{"compound": "spinel CdCr2Se4", "method": "r2SCAN", "largest spin moment on one atom [μB]": 3.174}
{"compound": "CaTiO3", "space_group": "Amm2", "method": "r2SCAN", "calculated smallest direct gap [eV]": 3.179, "expt.": "CaTiO3 (orthorhombic perovskite, Pnma): smallest direct gap 3.5 eV (Gamma-Gamma, approximate)"}